When a (010)-oriented surface of Sc$_3$As$_2$S [Immm] (10.7 Å thick) is calculated with MS-PBEl (remark: doubtful), the density of states N(E) averaged over approximately E$_F$ ± 0.2 eV is 0.245 states/eV per atom. When a (001)-oriented surface of MnPd$_4$ intermetallic [I4/m] (3.9 Å thick) is calculated with PBEsol+DMFT (remark: not the ground state), the calculated band gap is 0.00 eV. We ran HSE12 on a (11$\bar{2}$0)-oriented surface of magnesium hexafluorostannate [R$\bar{3}$] (5.3 Å thick) and found that its EA is 3.77 eV. When the Pb$_\text{Si}$ defect (next to 4 Si and 4 Zr) in zirconium disilicide [C2/c] (1 of 20 replaced) is calculated with OFR2 (remark: doubtful: it includes the strain energy of another functional's geometry), the energy of substitution is 1.41 eV. We ran DFT-r2SCAN on the Zn$_\text{Pd}$ defect (next to 2 Cu, 3 In and 7 Pd) in Pd$_4$CuIn intermetallic [C2/m] (1 of 24 replaced) and found that its cell length a is 8.878 angstrom, its lattice parameter b is 3.811 angstrom, its cell parameter along the c axis is 5.666 angstrom, its mean dopant-site bond length (CN = 12) is 2.770 angstrom and its change in cell volume per atom is -0.100 %. When the Si$_\text{P}$ defect (next to 2 Al and 2 B) in ordered Ga$_{0.5}$Al$_{1.5}$BP$_3$ [C2] (1 of 18 replaced) is calculated with DFT-r2SCAN, the cell length a is 5.092 angstrom, the lattice parameter b is 16.12 angstrom, the cell parameter along the c axis is 5.094 angstrom, the mean dopant-site bond length (CN = 4) is 2.269 angstrom and the change in cell volume per atom is 0.285 %. When the V$_\text{Mg}^{0}$ defect (site 2 of 2) in Mg$_3$Pt$_{12}$Bi intermetallic [P4/mmm] (32-atom supercell, elemental reference states) is calculated with PET-OMAD-S (machine-learned potential), the ΔE$_f$ is 3.25 eV. When a (10$\bar{1}$0)-oriented surface of PdNiCu$_2$ intermetallic [R$\bar{3}$m] (5.2 Å thick) is calculated with HISS, the density of states N(E) averaged over approximately E$_F$ ± 0.2 eV is 0.259 states/eV per atom, the spin polarization around the Fermi energy is -3.57 % and the maximum local spin moment is 1.013 μB. We ran DFT-HSE06 on In substituting for Ga in Ga2Si2O7 [C2/m] (1 in 8) and found that its calculated largest E$_g$ near the Fermi energy is 5.494 eV and its calculated energy of the lowest unoccupied state relative to the highest occupied state is 5.494 eV. We ran DFT-PBEsol on FeCu$_2$Pt$_2$Pd$_4$ intermetallic [Imm2] and found that its formation energy from the elements is -0.11 eV/atom. When a 2D sheet of Cu$_2$SnBr$_6$ (copper tin bromide) [R$\bar{3}$] (1-layer-thick film) is calculated with HISS, the EA is 4.97 eV. When a (010)-oriented surface of UFeSi (uranium iron silicide) [Pnma] (7.7 Å thick) is calculated with SOGGA, the density of states N(E) averaged over approximately E$_F$ ± 0.2 eV is 1.612 states/eV per atom.